Q: What does DFT-PBEsol give for the (010) ZrTiNbN$_{3}$ surface (#44) (6.6 Å film)?
A: The work function is 2.70 eV.

Task: estimate the DFT-PBEsol result for the (10$\bar{1}$0) Fe2P-type Pt$_{2}$Ge surface (#189) (17.6 Å film).
Answer: work function 5.13 eV

Q: What does DFT (r2SCAN) give for a (11$\bar{2}$0) surface slab of ZrWC$_{2}$ (about 9 Å thick (on the ordered crystal's own axes), with Ti for the outermost W)?
A: The work function is 3.12 eV.

Task: estimate the DFT-PBEsol result for the (110) PtPdZn$_{2}$ surface (#47) (6.6 Å film).
Answer: work function 4.97 eV

Q: What does DFT-PBE give for the (110) surface of Co2FeAl (Fm-3m) (8.0 Å film)?
A: The work function is 4.73 eV.

Task: estimate the DFT-PBE result for the (010) beta-WP$_{2}$ surface (22.2 Å film).
Answer: work function 4.89 eV

Q: What does PBEsol+D3 give for the (001) AuGa surface (#62) (12.6 Å film)?
A: The work function is 4.29 eV.

Task: estimate the DFT-PBE result for a nanosheet of SbVTeSe$_{3}$ (remark: doubtful).
Answer: work function 5.04 eV